Simulation summary

compound, space group, system, theory, remark, result
wurtzite GaN, #186, "(Mg_Ga + V_Ga) complex, M_tot = 1 μ_B at q = +1, M_tot = 0 μ_B at q = 0", HSE06 hybrid DFT, such energies were too low in their lab check, vertical emission energy if radiative (electron capture at charge +1) 1.46 eV; vertical photoionization energy (electron release from charge 0) 2.68 eV; vertical emission energy if radiative (hole capture at charge 0) 0.53 eV; vertical photoionization energy (hole release from charge +1) 1.75 eV
hexagonal La2O3, -, "N_O defect, M_tot = 0 μ_B at q = +5, M_tot = 1 μ_B at q = +4", HSE06 hybrid DFT, an unsure charge correction; such energies were too low in their lab check, vertical emission energy if radiative (electron capture at charge +5) 2.67 eV
monoclinic HfO2, -, "(Ca_Hf + H_i) complex, total magnetic moment 1 μB for q = -2 and 0 μB for q = -3, metastable configuration at q = -2", HISS, one charge is never the lowest (negative U); the pair isn't bound at some charges; the host also self-traps holes; such values missed their lab check, vertical emission energy if radiative (hole capture at charge -3) 1.71 eV; vertical photoionization energy (hole release from charge -2) 5.93 eV
4H-SiC, P63mc, "Al on Si's site next to interstitial H, on the quasi-cubic site of Si, net spin 1 μB at charge -1 and 0 μB at charge -2", HISS, one charge is never the lowest (negative U); the pair isn't bound at some charges; such values missed their lab check, vertical emission energy if radiative (electron capture at charge -1) 0.83 eV; vertical photoionization energy (electron release from charge -2) 2.56 eV; vertical emission energy if radiative (hole capture at charge -2) 1.12 eV; vertical photoionization energy (hole release from charge -1) 2.85 eV